Calculations on the Si_P defect (site 2 of 2) in Cd₂Sn₂P₃Sb [C2] (1 out of 12) with r²SCAN yield a substitution energy of 1.4 eV.